According to GGA-PBEsol, NbWGe2Si2 (space group C2/m) (at 2.5 GPa) has a calculated band gap of 0.00 eV.
According to DFT-LDA, α-As ((0001)-plane biaxial strain: -1.2%) has a calculated band gap of 0.00 eV. Experimentally, unstrained As (amorphous) has a band gap of 1.18 eV (300 K).
According to r²SCAN, CoRh3Cu4Al8 (space group Imm2) has a calculated band gap of 0.00 eV.
According to HSEsol, GePBr (space group No. 186) (at p = 2 GPa) has a calculated band gap of 0.53 eV.
At the HSE06+D3 level, C$_6$H$_9$N$_3$Se$_2$ (space group No. 4) shows a calculated band gap of 2.08 eV.
According to rVV10, Ru$_2$Co$_2$Ag (space group No. 107) (constrained to the Ru$_2$Co$_2$Cu lattice) has a calculated band gap of 0.00 eV.
At the M08-SO level, Ga$_2$Al$_3$BAs$_6$ (space group No. 8) ((010)-plane biaxial strain: +1.2%) shows a calculated band gap of 3.37 eV.
At the B1WC level, Se$_3$S (space group No. 5) (C2-type order, 50% pairs of dissimilar atoms) shows a calculated band gap of 2.38 eV.